Computed values

According to r²SCAN with half a core hole, an O atom (neighbours Ga at 2.01 Å (which has 4 O), Zn at 2.05 Å (4 O), Zn at 2.06 Å (4 O), In at 2.23 Å (6 O); 2.28 Å from the defect) at an O vacancy (charge +2; the missing O was bonded to 2 Ga and 2 Zn; nearest metals Ga at 1.7 Å, Zn at 2.1 Å, Ga at 2.5 Å, Zn at 2.7 Å and Ga at 3.1 Å) in InGaZnO4 in a low-density amorphous state at 4.75 g/cm³ (1 eV broadening, energy scale calibrated to ZnO's measured peak) (remark: not checked against measurements; a learned potential made the glass; includes a lasting rearrangement of the glass) has an O K-edge XAS peak cross-section (1st of 2 peaks) of 1.08 Mb and an O K-edge absorption cross section at the 2nd of 2 peaks of 1.18 Mb.

At the DD-r²SCAN level, a substitutional As impurity at the N site next to a substitutional B impurity at the Ga site (AsN–BGa) in alpha-GaN (net spin 1 μB at charge +1 and 0 μB at charge 0) shows a generalised configuration coordinate offset ΔQ between the +1 and 0 charge states of 1.33 amu^½ Å and a ΔR_max between charge states +1 and 0 of 0.16 Å.